Simulation summary

At the PET-OMAD-S (machine-learned potential) level, cubic Laves phase W2Hf shows a bulk modulus of 215 GPa.
According to r2SCAN meta-GGA, B19 IrW has a density of states within about 0.2 eV of the Fermi level of 0.590 states/eV per atom and a mean Fermi velocity of 6.062 10⁵ m/s.
At the GGA-PBEsol level, ZnCdS2 in P-4m2 shows a mean electron mass of 0.14 electron masses.
At the PBE+D3 level, hexagonal Li3P in P63/mmc (+1.5% biaxial strain in the (11-20) plane) shows a hole mass (harmonic mean over directions) of 0.621 m_e, an energy relative to the unstrained cell of 2.145 meV/atom and a mean in-plane stress, positive in tension of 1.566 GPa.